| Formula | Symmetry | Case | Functional | Remark | Result |
|---|---|---|---|---|---|
| wurtzite-derived Mg₂PN₃ | - | - | N12 | - | median photon energy of the optical transitions 9.216 eV |
| AlIn₂P₃ | Imm2 | - | DFT (PBEsol) | - | computed Eg (direct) 1.289 eV |
| PbB₂Te₄ | I422 | - | hybrid DFT (HSE06) | - | E_f 0.08 eV atom⁻¹ |
| Li₅ZrSc₄ | P4/mmm | - | rev-vdW-DF2 | doubtful: it includes the strain energy of another functional's geometry | E_f 0.26 eV atom⁻¹ |
| Ti₂W₃Si₂C₇ | R3m | +1% uniaxial strain parallel to [0001] | DFT (r2SCAN) | - | average DOS within approximately ±0.4 eV of the Fermi level 0.381 states/eV per atom; strain energy 1.153 meV atom⁻¹; uniaxial normal stress (compression negative) 2.789 GPa |
| Pd₅Pt₂Fe₃ | P4/mmm | - | WC | - | net magnetic moment μ 1.08 μB per atom |
| RbKSnCl6 | I-4 | - | LAK | - | volume per atom 27.8 Å³ per atom |
| NiPdNa₂O₄ | P2/m | spin spiral, turn angle 120° | AM05 | - | net magnetic moment μ 0.00 μB per atom |
| Co₆Hf₇ | R3̄m | - | DFT (PBEsol) | - | E_f -0.31 eV atom⁻¹ |
| NiIn₂Co₅ | R3m | - | PET-OMat-S (machine-learned potential) | - | arithmetic mean of the Voigt and Reuss shear moduli 41.39 GPa; isotropic Young's modulus in the Voigt–Reuss–Hill (VRH) scheme 112.0 GPa; elastic stiffness c11 167.8 GPa; elastic stiffness c12 102.8 GPa; elastic stiffness c13 94.32 GPa; elastic stiffness c33 235.0 GPa |
| C₁₂H₁₆CdN₂S₈ | C2/m | biaxial ε∥ = +0.8%, (010) plane | r2SCAN+D3(BJ) | - | volume per atom 13.6 Å³ per atom |
| Pb₃Ru₇ | C2/m | - | hybrid DFT (HSE06) | - | volume per atom 16.0 Å³ per atom |